| Crystal | Space group | Functional | Remark | Energy of formation [eV/atom] |
|---|---|---|---|---|
| Pt3 Re1 Si4 Y2 | P-4m2 | DFT (LDA) | - | -1.04 |
| MnFePtNi | Pmmm | DFT-r2SCAN | doubtful: it includes the strain energy of another functional's geometry | -0.28 |
| Cu3 V1 | P6_3/mmc | rev-vdW-DF2 | not the ground state; doubtful: it includes the strain energy of another functional's geometry | 0.21 |
| KReBr6 | R-3 | DFT-r2SCAN | - | -0.90 |
| Ag2 Ba1 Mg1 O8 Ta2 | P-3 | SevenNet-0 (machine-learned potential) | - | -2.27 |
| La2 O6 Sc1 Y1 | P-6m2 | DFT-PBEsol | - | -3.31 |
| ordered NbNiGe0.5Si0.5 | Pmc2_1 | DFT (LDA) | doubtful: it includes the strain energy of another functional's geometry | -0.67 |
| Al1 Co3 S4 | I-42m | MACE-MPA-0 (machine-learned potential) | - | -0.45 |
| Ni2 Pt1 Si1 | Pmma | LAK | doubtful: it includes the strain energy of another functional's geometry | -0.29 |
| Ag4 Sn1 | C2/m | DFT-HSE06 | - | -0.01 |
| Ti4PdCu | P4/mmm | DFT-r2SCAN | - | -0.29 |
| Sc3Ni2Ag | P4/mmm | DFT-HSE06 | doubtful: it includes the strain energy of another functional's geometry | -0.44 |
| thallium antimony ditelluride | R3m | DFT-PBEsol | - | -0.18 |
| Mo2 Te6 W1 | C2/m | DFT-HSE06 | doubtful: it includes the strain energy of another functional's geometry | -0.14 |
| ordered PbZnS0.5Se1.5 | R3m | MS2 | doubtful: it includes the strain energy of another functional's geometry | -0.44 |
| Mo1 Ru4 V5 | P4/mmm | DFT-r2SCAN | - | -0.29 |